crystal; case; method; remark; result
Ru(0001), with a quarter layer of O in hcp hollows (2×2); recoil ejection of O from the surface, outermost O atom with 3 O-Ru bonds to the surface, 6.322 eV recoil along the outward surface normal, 1.01 nm² cell, 0 K, single trajectory; r²SCAN molecular dynamics; -; "height gained by the oxygen atom after 6.41 fs 0.53 Å; height gained by the oxygen atom after 14.41 fs 1.06 Å; height gained by the oxygen atom after 26.23 fs 1.58 Å; height gained by the oxygen atom after 39.73 fs 2.02 Å; height gained by the oxygen atom after 60.73 fs 2.57 Å"
wurtzite-structure GaN containing 8.33 at.% calcium and 8.33 at.% silicon relative to total cations; (0001) film with ε_xx = ε_yy = +2% in the film plane, one Ga40Ca4Si4N48 SQS supercell, all dipoles reversed together via the layered hexagonal structure; r²SCAN+rVV10; -; "average anion displacement during polarization switching, measured against the cations 1.214 Å; path-averaged dynamical charge of the anion -3.05 e"
amorphous Ga2O3; "O atom (bonded to 3 Ga; 3.32 Å from the defect) at interstitial H (charge -1; as H on metal; nearest metals Ga at 1.5 Å, Ga at 2.5 Å, Ga at 2.8 Å, Ga at 3.2 Å and Ga at 3.4 Å)"; r²SCAN; "not checked against measurements; a learned potential made the glass; usually not the lowest form at this charge; without the cell's charged background, about 0.2 eV higher per unit of positive charge; with the core hole its sign may differ"; "initial-state O 1s binding energy relative to the average for oxygen in the defect-free film -0.17 eV; O 1s binding energy shift without final-state effects, relative to the same atom in the absence of the defect -0.31 eV"
germanium monovacancy near the interface of GeO2 with the (001) face of germanium; 7.9 Å into Ge from interface 1, 4-fold Ge-coordinated site; HSE06; one site in one model; "total spin magnetic moment (q = -4) 0.00 μ_B; shortest Ge-Ge distance across the vacancy in charge state -4 3.00 Å"